AM05 run on AuSb2Sn (space group Cmmm) finished: V/N = 25.2 Å³ per atom